According to HSE06 hybrid DFT, one Cl atom replacing one O atom in a-InGaZnO4 cooled at a rate of 270 K ps⁻¹ (mean over sites) (remark: a learned potential made the glass; not checked against measurements; the sites that gave a value needn't be typical) has a reaction energy of filling the O vacancy (negative if favourable) (from ½Cl2, charge 0 when empty and +1 when filled, Fermi level at the conduction band minimum) of -1.72 eV and a reaction energy of filling the O vacancy (negative if favourable) (from ½Cl2, charge +2 when empty and +1 when filled, Fermi level at the conduction band minimum) of -1.93 eV. According to r2SCAN meta-GGA, the F-for-O substitution in amorphous In-Zn oxide with 2 In to every 1 Zn (at an O site originally bonded to In at 2.05 Å, In at 2.11 Å, In at 2.13 Å) (remark: a learned potential made the glass; not checked against measurements; one site in one model) has a reaction energy of filling the O vacancy (negative if favourable) (from ½F2, charge 0 when empty and +1 when filled, Fermi level at the conduction band minimum) of -4.75 eV and a reaction energy of filling the O vacancy (negative if favourable) (from ½F2, charge +2 when empty and +1 when filled, Fermi level at the conduction band minimum) of -4.32 eV.